DFT results

zirconium(I) chloride [R3̄m, no. 166] was studied in r²SCAN, where its net moment equals 0.0 μB per atom.
Within r²SCAN+rVV10, Ag₃LiBr₄ [P4̄3m, no. 215] is found to have a density of 4.78 g/cm³ and a cohesive energy of 2.83 eV/atom.
Within r²SCAN, Pd₂LaGe [R3̄m, no. 166] is found to have a net moment of 0.0 μB per atom.
Within HSE06, Sb₂As₂S₅I₂ [C2, no. 5] is found to have a computed band gap of 2.2 eV.
NiLaH₄ [Cmcm, no. 63] was studied in r²SCAN, where its density equals 5.87 g/cm³, its energy above competing phases equals -12 meV/atom, its cohesive energy equals 3.54 eV/atom and its states at Fermi level equals 0.17 per eV per atom.
AlMo [P4/mmm, no. 123] was studied in r²SCAN, where its volume equals 15 Å³ per atom.
Within r²SCAN, TaBiSr₂O₆ [P2₁, no. 4] is found to have a hole mass in the heaviest direction of 18.76 mₑ, a holes' distance to the next band at their edge of 0.67 eV, an electrons' least distance to the next band, among the states near their edge of 0.00 eV, a holes' least distance to the next band, among the states near their edge of 0.25 eV, a distance from the electrons' edge to the other spin's of 0.00 eV and a distance from the holes' edge to the other spin's of 0.00 eV.
Within r²SCAN, Ga₃Na₃S₄ [C2/m, no. 12] is found to have a density of 3.15 g/cm³, an energy above competing phases of 102 meV/atom and a cohesive energy of 3.32 eV/atom.
Within r²SCAN, CuLiSbO₄ [P2/m, no. 10] is found to have an energy of formation of -1.5 eV per atom.
Within r²SCAN, P₄S [Amm2, no. 38] is found to have an electronic permittivity of 5.42, a lowest optical vibration at Γ of 47 cm⁻¹ and a highest vibration at Γ, with the longitudinal shift of 481 cm⁻¹.
Within r²SCAN, Bi₃RhSr [I4mm, no. 107] is found to have a net moment of 0.0 μB per atom.
CaNbO3(OH) [P21] was studied in r²SCAN, where its net moment equals 0.0 μB per atom.
Within r²SCAN, SrCaS4 [I422] is found to have a mean electron mass of 0.62 electron masses.
Within PBEsol, Cu₃Ta₄ [P6/mmm, no. 191] is found to have a logarithmic mean energy of the phonons that couple of 13.2 meV, a London penetration depth without defects of 62 nm, a coherence length without defects of 196 nm, a spread of the superconducting gap over the Fermi surface of 55 % and a product of λ and the phonons' mean square energy of 127 meV².
InMg₃Ba [I4mm, no. 107] was studied in r²SCAN, from the optical spectrum, where its plasma energy of the free electrons equals 4.03 eV.
Within r²SCAN+rVV10, Zr2WO6F2 [Cmm2] is found to have a volume of 13 Å³ per atom.